Simulation summary

1. methylated amorphous SiO2 (a model of SiOCH), with 2.8 Si-CH3 and 1.4 OH per nm², reaction Ru(chd)(CO)3 → Ru(chd)(CO)2* + CO (Ru(chd)(CO)3 = tricarbonyl(1,3-cyclohexadiene)ruthenium) at a full inhibitor layer of (dimethylamino)trimethylsilane (bound by SiMe3(NMe2) + H* → SiC3H9* + C2H7N; 0.7 per nm²), 1.45 nm² cell, gas at 10 Pa: transition-state theory on optB88-vdW//r2SCAN+rVV10 (remark: not checked against measurements; a product has no bond to the surface, and might desorb; one patch of a glass that a learned potential made; the slab may have a lower form; with estimated vibrations) common logarithm of the net per-site reaction rate in s⁻¹ at 150 °C, competition from other reactions ignored -12.6, common logarithm of the net per-site reaction rate in s⁻¹ at 250 °C, competition from other reactions ignored -10.3, common logarithm of the net per-site reaction rate in s⁻¹ at 350 °C, competition from other reactions ignored -8.8